We ran GGA-PBEsol on interstitial He in zinc-blende AlAs (F-43m) (in the lowest form on its migration path) (remark: not checked against measurements) and found that its triply degenerate eigenvalue of the elastic dipole tensor (q = 0, > 0 for dilatation of the crystal) is 1.7 eV.
We ran r2SCAN meta-GGA on a zinc substitutional on gallium in zinc-blende GaAs (energetically preferred configuration in each charge state) and found that its elastic dipole P at charge -1, Fermi level at the valence band maximum, with P_ij = P δ_ij (positive for expansion of the host) is -0.6 eV.
We ran HSE06 hybrid DFT on a chromium substitutional on boron in cubic BAs (energetically preferred configuration in each charge state) (remark: not checked against measurements) and found that its elastic dipole P at charge +1, Fermi level at the valence band maximum, with P_ij = P δ_ij (positive for expansion of the host) is 14.5 eV.
When a magnesium substitutional on boron in cubic BN (energetically preferred configuration in each charge state) is calculated with r2SCAN meta-GGA (remark: not checked against measurements), the elastic dipole P at charge -1, Fermi level at the valence band maximum, with P_ij = P δ_ij (positive for expansion of the host) is 25.0 eV.
When In on Ge's site next to P on Ge's site in diamond-cubic Ge (Fd-3m) (in its lowest form at each charge) is calculated with HSE06 hybrid DFT, the triply degenerate eigenvalue of the elastic dipole tensor (q = 0, > 0 for dilatation of the crystal) is 2.7 eV.
We ran r2SCAN meta-GGA on Au on Zn's site in zinc-blende ZnS (F-43m) (in its lowest form at each charge) (remark: not checked against measurements) and found that its elastic dipole P at charge -1, Fermi level at the valence band maximum, with P_ij = P δ_ij (positive for expansion of the host) is 2.6 eV.
When a bismuth substitutional on zinc in zinc-blende ZnTe (energetically preferred configuration in each charge state) is calculated with DD-r2SCAN (remark: not checked against measurements), the elastic dipole P at charge +1, Fermi level at the valence band maximum, with P_ij = P δ_ij (positive for expansion of the host) is 10.2 eV.
We ran r2SCAN meta-GGA on a chromium substitutional on gallium in cubic GaP (energetically preferred configuration in each charge state) (remark: not checked against measurements) and found that its elastic dipole P at charge +1, Fermi level at the valence band maximum, with P_ij = P δ_ij (positive for expansion of the host) is -0.2 eV.
We ran HSE06 hybrid DFT on a hafnium interstitial in zinc-blende InP (#216) (in the most stable geometry along its diffusion pathway) (remark: the same calculation in r2SCAN missed its lab check) and found that its elastic dipole P at charge +4, Fermi level at the valence band maximum, with P_ij = P δ_ij (positive for expansion of the host) is 16.5 eV.